DFT results

a C dangling bond (backed by three Si) with added H near the interface of SiO2 on the polar faces of 4H-SiC (model 3), 0.9 Å into the 4H-SiC from interface 2, the C face, (000-1), of 4H-SiC against SiO2 by r2SCAN (remark: one site in one model; this method missed its lab check) => carbon-hydrogen bond length, charge state 0 1.099 angstrom, harmonic C-H stretch frequency at charge 0 3011 cm-1, anharmonic ν̃(C–H) stretch, charge state 0 2892 cm-1, harmonic C-D stretch wavenumber at charge state 0 2210 cm-1, anharmonically corrected C-D stretch wavenumber for charge state 0 2146 cm-1
SnCl4 + Zn(C2H5)2 → Sn(C2H5)Cl3 + Zn(C2H5)Cl (gas-phase ligand exchange) by PW6B95-D3(BJ)//ωB97X-D3(BJ) (remark: not checked against measurements) => activation enthalpy ΔH‡ at 298 K for the singlet pathway from isolated reactants 0.6 kJ/mol
bare Ru(0001) surface, Cl atom (in Cl2Mo; bonded to Mo, and to Ru of the surface; one of 2 alike) of the adsorbed product of the step MoCl3* → MoCl2* + Cl* (earlier: MoCl5 dissociates at its bond to Cl, then the fragment gives Cl to the face), adsorbed at an areal density of 0.99/nm² by r2SCAN ΔSCF on r2SCAN+rVV10 geometries (remark: its lab check passed, but had no case like this; the product may have lower forms) => Cl 2p3/2 binding energy (referenced to the Fermi level, calibrated to one measured line) 198.70 eV
Si42C10O64 model of amorphous silicon oxycarbide containing 9 at.% carbon and no hydrogen, one HF molecule by transition-state theory on rev-vdW-DF2 on r2SCAN+rVV10 geometries (remark: not checked against measurements; the glass is a bond-switching model; for the intact gas, which may also react with the glass; uncertain by an order of magnitude or more; a real film may be far more permeable; in some cells a lower path may be missing, or one of the path's saddles is unconfirmed, so the barrier may be too low) => common logarithm of the infinite-dilution permeability in mol m⁻¹ s⁻¹ Pa⁻¹ at T = 200 °C (median of 5 supercells) -14.6, common logarithm of the infinite-dilution permeability in mol m⁻¹ s⁻¹ Pa⁻¹ at T = 400 °C (median of 5 supercells) -14.7, common logarithm of the infinite-dilution permeability in mol m⁻¹ s⁻¹ Pa⁻¹ at T = 900 °C (median of 5 supercells) -14.7
RuF5 + Al(CH3)3 → Ru(CH3)F4 + Al(CH3)2F (gas-phase ligand exchange) by CCSD(T)//ωB97X-D3(BJ) (remark: not checked against measurements) => Δ_rH(298 K) -319.4 kJ/mol
the reaction CHNH* → HCN* + H* on Ni/Si-terminated NiSi(111) by RPBE//rev-vdW-DF2 => activation barrier relative to the adsorbed reactant 1.28 eV
the aqueous equilibrium [AsO2(OH)2]⁻ + H4SiO4 ⇌ [AsO2(H3SiO4)(OH)]⁻ + H2O, ligand, in any protonation state: silicate by PBE0-D3(BJ)/SMD//B3LYP-D4 with no outer waters (remark: not checked against measurements, and ωB97M-V/SMD's mean absolute error on binding constants is 8.1 log units) => log K at 25 °C -0.1
the gas-phase ion-pair formation e⁻ + Ge(SH) → Ge⁺ + SH⁻ + e⁻ by r2SCAN-D4//ωB97X-D3(BJ) (remark: not checked against measurements) => thermochemical threshold E_th(0 K) 9.18 eV
the reaction CHCHC* → CHC* + CH* on Ni(111) by RPBE//rev-vdW-DF2 => activation barrier relative to the adsorbed reactant 0.97 eV
elementary step MoHO2I* + H* → MoO2I* + H2* on Mo(110) by RPBE//rev-vdW-DF2 (remark: only an estimate, as no saddle converged) => E_act vs. separately adsorbed reactants 1.27 eV
Al at the Σ11 (332)[1-10] symmetric tilt grain boundary in fcc Cu, one solute atom per 1.20 nm² by RPBE (remark: only its sign in r2SCAN was checked against measurements) => solute-induced change in the work of separation per solute atom in the Rice-Wang model, lowest-energy site on either fracture surface (negative = embrittling) 0.05 eV
gaseous CF3CO, name: trifluoroacetyl radical by ωB97M-V without VV10//ωB97X-D3(BJ) => μ 0.38 D
ion-pair production in the gas phase (e + WCl5(NCO) → WCl4(NCO)⁺ + Cl⁻ + e) by PBE0-D3(BJ)//ωB97X-D3(BJ) (remark: not checked against measurements) => thermochemical threshold E_th(0 K) 7.05 eV
gas-phase reaction SiPh(NMe2)3 → Si(NMe2)3 + Ph by PBE0-D3(BJ) (remark: not checked against measurements) => bond dissociation enthalpy (BDE) at 298 K 414.8 kJ/mol, entropy of reaction at 298 K and 1 bar 210 J/(mol K)
iPrOH adsorbed on α-cristobalite SiO2(101) with 4.9 Si-CH3 per nm², molecularly adsorbed at 0.61 per nm² by rev-vdW-DF2//r2SCAN+rVV10 (remark: not checked against measurements) => electronic adsorption energy ΔE_ads, exothermic negative -0.40 eV
Ge, vacancy, total magnetization (μB): 1 for q = -1, 2 for q = -2, metastable minimum for q = -1 by HSE06 (remark: the spin is unsure; less sure for a partly filled level; depends on the cell's size) => mass-weighted lattice relaxation ΔQ between the -1 and -2 charge states 1.10 amu^½ Å, largest single-atom relaxation between charge states -1 and -2 0.04 angstrom